AuAg2Te2 in C2/m / HSE06 (remark: doubtful: it includes the strain energy of another functional's geometry) / formation energy -0.02 eV/atom
Au7Ag2 in P-31m / HSE06 / formation energy -0.03 eV/atom
Ni8Li3ZnGe4 in I4/mmm / HSE06 / formation energy -0.21 eV/atom
Fe2Ru9Ag in P4/mmm / rMS-RPBEl (remark: doubtful: it includes the strain energy of another functional's geometry) / formation energy 0.30 eV/atom
HfZr4In in Cmmm / r2SCAN+SOC / formation energy -0.15 eV/atom
PdAu2In6 in C2/m, chemically ordered, C2/m / r2SCAN / formation energy -0.37 eV/atom
Y2TaMoCSi2 in Cm / r2SCAN+rVV10 / formation energy -0.71 eV/atom
Zr6PdGa in Pm-3 / MACE-MPA-0 (machine-learned potential) / formation energy -0.33 eV/atom
Pb5SnS5Se in P3m1 / PBEsol / formation energy -0.53 eV/atom
Cu2CdSnSeS3 in P1 / r2SCAN / formation energy -0.51 eV/atom
AgSbO2 in R-3m / HSE06 / formation energy -0.04 eV/atom
NbCo2B4 in Immm / PBEsol / formation energy -0.60 eV/atom
SnPt3Te8 in P-3m1 / rev-vdW-DF2 / formation energy -0.32 eV/atom
HfZr2PdNi3P4 in Pm / LDA (remark: doubtful: it includes the strain energy of another functional's geometry) / formation energy -1.07 eV/atom
LaMnTiGe2 in I-4m2 / LDA / formation energy -0.59 eV/atom
HfZr5C3N3 in Cm / PBEsol / formation energy -1.34 eV/atom
Hf2FeGe in Cmcm / MACE-MPA-0 (machine-learned potential) / formation energy -0.48 eV/atom
SnCd2STe2 in C2/m / r2SCAN / formation energy -0.41 eV/atom
InYGa in P-62m / mBEEF (remark: doubtful: it includes the strain energy of another functional's geometry) / formation energy -0.62 eV/atom
Sn3Te4 in R-3m / LDA (remark: doubtful: it includes the strain energy of another functional's geometry) / formation energy -0.16 eV/atom
Pb6CdTe7 in I4/mmm / PET-OMat-S (machine-learned potential) / formation energy -0.38 eV/atom
CaScAu in P-62m / r2SCAN-L (remark: doubtful: it includes the strain energy of another functional's geometry) / formation energy -0.34 eV/atom
MnSn6 in Cmcm / mBEEF (remark: doubtful: it includes the strain energy of another functional's geometry) / formation energy 0.14 eV/atom
Pd2Si in Fm-3m / r2SCAN / formation energy -0.62 eV/atom [observed: Pd2Si (P-62m): formation enthalpy = -240 kJ/mol (298 K)]